Simulation summary

clean α-Al2O3(0001) surface, surface Al atom (bonded to 3 O, and to O of the adsorbate; 0.1 Å above the adsorbate-free surface's top heavy atom; one of 3 alike) beside intact adsorbed W(CO)6, coverage 0.73 per nm² / HSE06 ΔSCF on r2SCAN+rVV10 geometries (remark: its lab check passed, but had no case like this) / Al 2p3/2 chemical shift referenced to the substrate's own Al 2p3/2 line 0.32 eV